{"formula": "ScBiO4", "sg": "P2/c", "xc": "MACE-MPA-0+D3(BJ) (machine-learned potential)", "remark": "without LO-TO splitting", "highest phonon wavenumber at q = 0 (without LO–TO splitting) [cm^-1]": 613}
{"formula": "Ba6O5F", "sg": "C2/m", "xc": "PBEsol", "remark": "without LO-TO splitting", "highest phonon wavenumber at q = 0 (without LO–TO splitting) [cm^-1]": 331}
{"formula": "Hf2MoZn2", "sg": "Cmmm", "xc": "PBEsol", "remark": "without LO-TO splitting", "highest phonon wavenumber at q = 0 (without LO–TO splitting) [cm^-1]": 260}
{"formula": "Ti2Pt2GaSb", "sg": "I-42d", "xc": "PET-OMat-S+D3(BJ) (machine-learned potential)", "remark": "without LO-TO splitting", "highest phonon wavenumber at q = 0 (without LO–TO splitting) [cm^-1]": 294}
{"formula": "Y3PtAl3Si2", "sg": "P-62m", "xc": "PBEsol", "remark": "without LO-TO splitting", "highest phonon wavenumber at q = 0 (without LO–TO splitting) [cm^-1]": 342}
{"formula": "CsNa5Bi2", "sg": "P3m1", "xc": "SevenNet-l3i5 (machine-learned potential)", "remark": "doubtful: it relaxed to a cell whose proportions differ from the given one's by over 8%; without LO-TO splitting", "highest phonon wavenumber at q = 0 (without LO–TO splitting) [cm^-1]": 209}
{"formula": "Ti2AgAl3", "sg": "Cmmm", "xc": "PBEsol", "remark": "without LO-TO splitting", "highest phonon wavenumber at q = 0 (without LO–TO splitting) [cm^-1]": 340}
{"formula": "MgSc4PtCu2", "sg": "R-3m", "xc": "PET-OMat-S (machine-learned potential)", "remark": "without LO-TO splitting", "highest phonon wavenumber at q = 0 (without LO–TO splitting) [cm^-1]": 287}
{"formula": "Ti6Co7", "sg": "R-3m", "xc": "MEAM (force field)", "remark": "without LO-TO splitting", "highest phonon wavenumber at q = 0 (without LO–TO splitting) [cm^-1]": 385}
{"formula": "SrAg2GaSn", "sg": "Imm2", "xc": "PET-OMAD-S (machine-learned potential)", "remark": "without LO-TO splitting", "highest phonon wavenumber at q = 0 (without LO–TO splitting) [cm^-1]": 199}
{"formula": "CdPbAsP", "sg": "Cc", "xc": "PET-OMat-S (machine-learned potential)", "remark": "without LO-TO splitting", "highest phonon wavenumber at q = 0 (without LO–TO splitting) [cm^-1]": 272}
{"formula": "MgAu5Cu4", "sg": "P4/mmm", "xc": "PBEsol", "remark": "without LO-TO splitting", "highest phonon wavenumber at q = 0 (without LO–TO splitting) [cm^-1]": 260}
{"formula": "MgIr2Zn6", "sg": "R-3m", "xc": "PBEsol", "remark": "without LO-TO splitting", "highest phonon wavenumber at q = 0 (without LO–TO splitting) [cm^-1]": 375}
{"formula": "Ni3Cu2Al", "sg": "P-3m1", "xc": "PET-OMat-S (machine-learned potential)", "remark": "without LO-TO splitting", "highest phonon wavenumber at q = 0 (without LO–TO splitting) [cm^-1]": 328}
{"formula": "Ti2Mo3Si4", "sg": "P21/c", "xc": "PBEsol", "remark": "without LO-TO splitting", "highest phonon wavenumber at q = 0 (without LO–TO splitting) [cm^-1]": 476}
{"formula": "AuAg2Sn", "sg": "I-4m2", "xc": "MACE-MPA-0 (machine-learned potential)", "remark": "without LO-TO splitting", "highest phonon wavenumber at q = 0 (without LO–TO splitting) [cm^-1]": 119}
{"formula": "Ga2SnBi2", "sg": "I4/mmm", "xc": "MACE-MPA-0 (machine-learned potential)", "remark": "without LO-TO splitting", "highest phonon wavenumber at q = 0 (without LO–TO splitting) [cm^-1]": 134}
{"formula": "CsRbIn2O2", "sg": "Cm", "xc": "LDA", "remark": "without LO-TO splitting", "highest phonon wavenumber at q = 0 (without LO–TO splitting) [cm^-1]": 394}
{"formula": "Ag3BrI2", "sg": "Imm2", "xc": "PBEsol", "remark": "without LO-TO splitting", "highest phonon wavenumber at q = 0 (without LO–TO splitting) [cm^-1]": 135}
{"formula": "PdAuAgCu", "sg": "P4mm", "xc": "EAM (force field)", "remark": "doubtful: it relaxed to a cell whose proportions differ from the given one's by over 8%; without LO-TO splitting", "highest phonon wavenumber at q = 0 (without LO–TO splitting) [cm^-1]": 206}
{"formula": "BaBiBO4", "sg": "C2/m", "xc": "MACE-MPA-0 (machine-learned potential)", "remark": "without LO-TO splitting", "highest phonon wavenumber at q = 0 (without LO–TO splitting) [cm^-1]": 1238}
{"formula": "SrPtIn", "sg": "P213", "xc": "PBEsol", "remark": "without LO-TO splitting", "highest phonon wavenumber at q = 0 (without LO–TO splitting) [cm^-1]": 183}
{"formula": "Ta2MoCo9", "sg": "P-3m1", "xc": "MACE-MPA-0 (machine-learned potential)", "remark": "without LO-TO splitting", "highest phonon wavenumber at q = 0 (without LO–TO splitting) [cm^-1]": 254}
{"formula": "SrNi2Ga2", "sg": "I4/mmm", "xc": "SevenNet-0 (machine-learned potential)", "remark": "without LO-TO splitting", "highest phonon wavenumber at q = 0 (without LO–TO splitting) [cm^-1]": 235}
{"formula": "BaSr2Zn", "sg": "P4mm", "xc": "PET-OMAD-S (machine-learned potential)", "remark": "without LO-TO splitting", "highest phonon wavenumber at q = 0 (without LO–TO splitting) [cm^-1]": 106}
{"formula": "MnFeCoPd", "sg": "P4mm", "xc": "PBEsol", "remark": "without LO-TO splitting", "highest phonon wavenumber at q = 0 (without LO–TO splitting) [cm^-1]": 288}
{"formula": "Zn2InAl2", "sg": "I4/mmm", "xc": "PBEsol", "remark": "without LO-TO splitting", "highest phonon wavenumber at q = 0 (without LO–TO splitting) [cm^-1]": 302}
{"formula": "RbHgBr3", "sg": "C2/m", "xc": "PBEsol", "remark": "without LO-TO splitting", "highest phonon wavenumber at q = 0 (without LO–TO splitting) [cm^-1]": 188}
{"formula": "La4AgAl", "sg": "P4/mmm", "xc": "MACE-MPA-0 (machine-learned potential)", "remark": "without LO-TO splitting", "highest phonon wavenumber at q = 0 (without LO–TO splitting) [cm^-1]": 196}
{"formula": "V4AgS8", "sg": "I-4m2", "xc": "MACE-MPA-0 (machine-learned potential)", "remark": "without LO-TO splitting", "highest phonon wavenumber at q = 0 (without LO–TO splitting) [cm^-1]": 367}
{"formula": "FeCoPtNi", "sg": "I-4m2", "xc": "PET-OMat-S (machine-learned potential)", "remark": "without LO-TO splitting", "highest phonon wavenumber at q = 0 (without LO–TO splitting) [cm^-1]": 227}
{"formula": "Zr3Au2In", "sg": "P4/mmm", "xc": "PBEsol", "remark": "without LO-TO splitting", "highest phonon wavenumber at q = 0 (without LO–TO splitting) [cm^-1]": 188}